Formula, Space group, System, Functional, Remark, ΔE_f relative to the most stable Fe site (Mo-rich limit set by E_f = 0 for a native defect) [eV], ΔE_f relative to the most stable Fe site (Si-rich limit set by E_f = 0 for a native defect) [eV], ΔE_f relative to the most stable Fe site (midpoint chemical potentials) [eV]
molybdenum disilicide, "I4/mmm, #139", iron dopant on a molybdenum site (FeMo), DFT-r2SCAN, not checked against measurements, 3.47, 0.00, 0.00